First-principles data

transition-state theory on optB88-vdW//r2SCAN+rVV10 gives bis(ethylcyclopentadienyl)ruthenium adsorbed on a full inhibitor layer of (diethylamino)trimethylsilane (bound by SiMe3(NEt2) + H* → SiC3H9* + C4H11N; 0.7 per nm²) on amorphous SiO$_{2}$ with a methylated surface, used as a model of SiOCH, having 2.8 Si-CH$_{3}$ and 1.4 OH per square nanometer (surface cell area 1.45 nm², p = 10 Pa) (remark: not checked against measurements; one patch of a glass that a learned potential made; the slab may have a lower form; with estimated vibrations) a log10 of the equilibrium fractional coverage by the intact molecule, ignoring reactions (250 °C) of -4.8.
transition-state theory on HSE06-D3(BJ)//r2SCAN+rVV10 predicts that tricarbonyl(trimethylenemethane)ruthenium adsorbed on a full inhibitor layer of benzoic acid (bound by PhCOOH + NH2* → C7H5O2* + NH3; 4.3 per nm²) on amorphous Si$_{3}$N$_{4}$ with 4.3×10¹⁴ cm⁻² NH$_{2}$ and 4.3×10¹⁴ cm⁻² NH (surface cell area 1.16 nm², p = 10 Pa) (remark: not checked against measurements; one patch of a glass that a learned potential made; the slab has a lower form; with estimated vibrations) has a log10 of the equilibrium fractional coverage by the intact molecule, ignoring reactions (250 °C) of -9.3.
transition-state theory on r2SCAN+rVV10 predicts that (1-ethyl-1,4-cyclohexadiene)(ethylbenzene)ruthenium adsorbed on a full inhibitor layer of acetic acid (bound by AcOH → C2H3O2* + ½ H2; 7.6 per nm²) on Ru (0001), bare (surface cell area 1.57 nm², p = 10 Pa) (remark: not checked against measurements; with estimated vibrations) has a log10 of the equilibrium fractional coverage by the intact molecule, ignoring reactions (250 °C) of -10.9.
transition-state theory on r2SCAN+rVV10 predicts that MoCl5 adsorbed on a full inhibitor layer of methanethiol (bound by MeSH → CH3S* + ½ H2; 8.1 per nm²), less one molecule per cell, on bare W(110) (1.48 nm² cell, gas at 10 Pa) (remark: not checked against measurements; each molecule is taken to wait as the bound ion; the adsorbed precursor is ionized, so this holds only at about one per cell; the reference layer relaxed to a lower form; with estimated vibrations) has a log10 of the equilibrium fractional coverage by the intact molecule, ignoring reactions (400 °C) of 0.0.